Simulation summary

According to PBE, LaSi2TaO8 (space group I-4m2, #119) (at 5 gigapascals) has an atomic volume of 11.8 Å3/atom.
At the PBEsol level, K2NiF4-type Sr2HfO4 shows an atomic volume of 15.0 Å3/atom.
When Li2Te (Fm-3m) is measured, the density is 3.39 g/cm³ (fluorite, X-ray) and a = 6.504 Å (antifluorite). According to PBEsol, antifluorite lithium telluride has a calculated density of 3.506 g/cm³, an average nearest-neighbor distance ⟨dNN⟩ of 2.792 Å, an a-axis lattice constant of 6.448 Å and an average distance from the Te site to its 8 nearest neighbors of 2.792 Å.
According to PET-OMat-S (machine-learned potential), MnFeNi6 (space group P4/mmm) has a min. optical phonon freq. at Γ (imag. as negative) of 156.3 cm⁻¹.
According to LAK, a 2D form of germanium monosulfide (+2% in-plane biaxial strain) (remark: doubtful: it relaxed to a cell whose proportions differ from the given one's by over 8%; without LO-TO splitting) has an ω_max(Γ) of 364 cm⁻¹.
At the LDA level, a 2D form of zirconium disulfide (uniaxial Δa/a0 = -1.5%, with a the shortest lattice vector) shows a min. optical phonon freq. at Γ (imag. as negative) of 160.9 cm⁻¹.
According to PBE, MgCd3Zn2O6 (space group P3m1) (P3m1 order with 0% unlike pairs) has a calculated density of 5.570 g/cm³, an average nearest-neighbor distance ⟨dNN⟩ of 2.062 Å, an a-axis lattice constant of 3.447 Å and a cell parameter along the c axis of 34.08 Å.
At the PBEsol level, GeSi3 (space group Cm) (+1% uniaxial strain along [100]) shows an atomic volume of 20.9 Å3/atom.
Experiment gives BaH2 (Pnma) a formation enthalpy of -40.96 kcal/mol (298 K). According to r2SCAN, barium hydride (space group Pnma, #62) has an E_form of -0.64 eV/atom.
At the PBEsol level, a 2D form of WMoSe3Te (uniaxial Δa/a0 = -0.75%, with a the shortest lattice vector) (remark: doubtful) shows an E_vac − E_VBM of 5.31 eV.
According to PET-MAD-S 1.6 (machine-learned potential), Sc3InN4 (space group C2/m, #12) has an atomic volume of 11.6 Å3/atom.
According to PBEsol, Ca3In (space group Fm-3m, #225) has a min. optical phonon freq. at Γ (imag. as negative) of 84.78 cm⁻¹.